Simulation summary

Calculations on ScHf3N (space group Pmn21) with r2SCAN yield a ΔE_f of -0.8 eV/atom.